We ran r2SCAN+U on FeAlO3 (space group R3c) and found that its crystal density is 4.68 g/cm3 and its decomposition energy ΔE_d (compound minus competing phases) is 27 meV/atom.

We ran r²SCAN on LaTiNbO6 (space group P3, #143) and found that its crystal density is 5.12 g/cm3, its decomposition energy ΔE_d (compound minus competing phases) is 21 meV/atom and its cohesion energy is 6.93 eV atom⁻¹.

We ran r2SCAN+rVV10 on RbLiCu2I4 (space group I222, #23) and found that its crystal density is 4.33 g/cm3, its decomposition energy ΔE_d (compound minus competing phases) is 71 meV/atom and its cohesion energy is 2.87 eV atom⁻¹.

Experimentally, WO3 (P21/c) has a density of 7.16 g/cm³ and a cohesive energy of 2439.8 kJ/mol (standard enthalpy of atomisation at 298 K). When WO3 (space group Cmcm, #63) is calculated with r²SCAN, the crystal density is 7.43 g/cm3, the decomposition energy ΔE_d (compound minus competing phases) is 82 meV/atom and the cohesion energy is 6.33 eV atom⁻¹.

We ran r²SCAN on Li3RhAl2 (space group P3m1) and found that its crystal density is 3.55 g/cm3, its cohesion energy is 3.28 eV atom⁻¹ and its electronic DOS g(E_F) is 0.433 per eV per atom.

When GeCl2 (space group P21/c) is calculated with optB86b-vdW, the crystal density is 2.93 g/cm3.

When MgInGaO4 (space group R3m, #160) is calculated with r²SCAN, the crystal density is 5.58 g/cm3, the decomposition energy ΔE_d (compound minus competing phases) is 30 meV/atom and the cohesion energy is 4.87 eV atom⁻¹.

When Os2AlSi (space group Fm-3m, #225) is calculated with r²SCAN, the crystal density is 13.99 g/cm3, the decomposition energy ΔE_d (compound minus competing phases) is 21 meV/atom, the cohesion energy is 6.56 eV atom⁻¹ and the electronic DOS g(E_F) is 0.44 per eV per atom.

We ran r²SCAN on ScZrN2 (space group R-3m, #166) and found that its crystal density is 5.82 g/cm3, its decomposition energy ΔE_d (compound minus competing phases) is 12 meV/atom, its cohesion energy is 6.91 eV atom⁻¹ and its electronic DOS g(E_F) is 0.24 per eV per atom.

When Ca3IrC4 (space group Immm) is calculated with r²SCAN, the crystal density is 5.17 g/cm3, the decomposition energy ΔE_d (compound minus competing phases) is 182 meV/atom, the cohesion energy is 5.62 eV atom⁻¹ and the electronic DOS g(E_F) is 0.53 per eV per atom.

Experimentally, Zr2PbC (P63/mmc) has a density of 9.2 g/cm³ (M2AX (211 MAX phase), theoretical density from lattice parameters). When Zr2PbC (space group P6_3/mmc, #194) is calculated with r2SCAN+rVV10, the crystal density is 9.02 g/cm3, the decomposition energy ΔE_d (compound minus competing phases) is -35 meV/atom, the cohesion energy is 6.51 eV atom⁻¹ and the electronic DOS g(E_F) is 0.41 per eV per atom.

In experiments on Li2MnO3 (monoclinic C/2m, C2/m), the density is 3.868 g/cm³ (powder, pycnometry). When Li2MnO3 (space group Immm, #71) is calculated with r2SCAN+U, the crystal density is 4.03 g/cm3.